DFT results

When the reaction O-SiH3* + H2O → O-SiH2(OH)* + H2 (co-reactant's ligand exchange; following O-H* + SiH3(NiPr2) → O-SiH3* + HNiPr2; the grafted Si is bonded to one O of the surface) on amorphous SiO2 with 4.1 OH/nm² (A = 1.45 nm² per surface cell) is calculated with rev-vdW-DF2//r2SCAN+rVV10 (remark: r2SCAN+rVV10 missed its lab check on barriers; one patch of a glass that a learned potential made), the ΔE‡ (from the adsorbed state) is 1.15 eV, the apparent activation energy (TS relative to the separated reactants) is 0.52 eV and the ΔE‡_rev (adsorbed products) is 1.79 eV.